DFT results

| crystal | symmetry | system | method | remark | result | expt. |
|---|---|---|---|---|---|---|
| Al7 Cu1 Ru8 | #139 | - | DFT (r2SCAN) | - | density of states within about 0.4 eV of the Fermi level 0.793 states/eV per atom | - |
| La1 Lu1 Ru6 Si4 | #191 | at 3 GPa | DFT (LDA) | - | density of states within about 0.4 eV of the Fermi level 0.798 states/eV per atom | - |
| Hf4 Si6 Ta5 Zr1 | #143 | +3.6% biaxial strain in the (0001) plane, other dimensions held | DFT-PBEsol | - | density of states within about 0.4 eV of the Fermi level 0.648 states/eV per atom; energy relative to the unstrained cell 55.87 meV/atom; mean in-plane stress, positive in tension 13.54 GPa | - |
| C1 Si3 | #156 | +2.4% biaxial strain in the (0001) plane | DFT (LDA) | - | density of states within about 0.4 eV of the Fermi level 0.145 states/eV per atom | - |
| Mo2 Nb1 Re1 S8 | #187 | -1.6% biaxial strain in the (0001) plane | PBE+D3(BJ) | - | density of states within about 0.4 eV of the Fermi level 0.399 states/eV per atom; spin polarisation near the Fermi level 10.17 %; energy relative to the unstrained cell 6.731 meV/atom; mean in-plane stress, positive in tension -3.507 GPa | - |
| S6 Se1 Sn2 Ta1 Te1 V1 | #156 | - | DFT (r2SCAN) | - | density of states within about 0.4 eV of the Fermi level 0.327 states/eV per atom; spin polarisation near the Fermi level 35.60 %; largest spin moment on one atom 1.408 μB | - |
| Mg1 O8 Ti4 | #166 | +1.5% biaxial strain in the (0001) plane | DFT (LDA) | - | density of states within about 0.4 eV of the Fermi level 0.333 states/eV per atom; energy relative to the unstrained cell 5.010 meV/atom; mean in-plane stress, positive in tension 4.999 GPa | - |
| Al8 Cu2 Ni1 Ti1 | #89 | - | rSCAN | - | density of states within about 0.4 eV of the Fermi level 0.410 states/eV per atom | - |
| Al4 C5 Hf1 Nb1 | #160 | - | DFT-PBE | - | density of states within about 0.4 eV of the Fermi level 0.198 states/eV per atom | - |
| Hf1 Nb2 O8 Ti1 | #35 | +1.5% biaxial strain in the (010) plane | LAK | doubtful: the average over energy may be far from the value at the Fermi level itself, and can even change the other way | density of states within about 0.4 eV of the Fermi level 0.371 states/eV per atom | - |
| C1 Ge1 Si2 | #8 | +2.4% biaxial strain in the (010) plane | GFN1-xTB (tight binding) | - | density of states within about 0.4 eV of the Fermi level 0.204 states/eV per atom | - |
| Al1 Cu1 Ni4 Se8 | #216 | - | DFT-PBE | - | density of states within about 0.4 eV of the Fermi level 0.633 states/eV per atom | - |
| Ge3 Mo2 Si5 V2 | #38 | - | LDA (VWN) | - | density of states within about 0.4 eV of the Fermi level 0.360 states/eV per atom | - |
| C3 Ta1 W1 Zr1 | #164 | -0.8% uniaxial strain along [1-100] | DFT-PBE | - | density of states within about 0.4 eV of the Fermi level 0.320 states/eV per atom | - |
| MnPt2Co9 | P-3m1 | - | DFT (LDA) | - | density of states within about 0.4 eV of the Fermi level 1.527 states/eV per atom; spin polarisation near the Fermi level -17.96 %; largest spin moment on one atom 2.136 μB | - |
| Mo1 Nb2 O8 V1 | #6 | +2% uniaxial strain along [100] | DFT-PBEsol | - | density of states within about 0.4 eV of the Fermi level 0.511 states/eV per atom; spin polarisation near the Fermi level 17.90 %; largest spin moment on one atom 1.363 μB; energy relative to the unstrained cell 1.993 meV/atom; uniaxial stress, positive in tension 3.089 GPa | - |
| Ag3 Ir2 Li1 O6 | #12 | -1% uniaxial strain along [010] | DFT-PBEsol | - | density of states within about 0.4 eV of the Fermi level 0.483 states/eV per atom; spin polarisation near the Fermi level -39.56 %; largest spin moment on one atom 0.618 μB | - |
| Ga3 In1 P6 Sb2 | #115 | on the lattice of InGa3Al2P6 | MS2 | - | density of states within about 0.4 eV of the Fermi level 0.430 states/eV per atom | - |
| Co3 Ge4 Ni4 | #156 | - | DFT (LDA) | - | density of states within about 0.4 eV of the Fermi level 0.790 states/eV per atom | - |
| Hf1 S8 Sn2 V1 | #12 | on the lattice of TiVSn2S8 | DFT-PBEsol | - | density of states within about 0.4 eV of the Fermi level 0.366 states/eV per atom; spin polarisation near the Fermi level 49.79 %; largest spin moment on one atom 0.883 μB | - |
| Mo2 Nb2 S5 Se3 | #156 | +2.4% biaxial strain in the (0001) plane | DFT (LDA) | doubtful | density of states within about 0.4 eV of the Fermi level 0.397 states/eV per atom | - |
| MnP-type FeP | #62 | - | DFT-PBE | - | density of states within about 0.4 eV of the Fermi level 0.439 states/eV per atom; largest spin moment on one atom 0.698 μB | ordered moment = 0.41 μB (MnP type, for Fe, double-helix order) |
| Si | Pm-3m | at 10 GPa | SCC-DFTB (tight binding) | - | density of states within about 0.4 eV of the Fermi level 0.467 states/eV per atom | - |
| Ni1 Pt3 Si4 | #26 | -0.75% biaxial strain in the (001) plane | r²SCAN+rVV10 | - | density of states within about 0.4 eV of the Fermi level 0.251 states/eV per atom | - |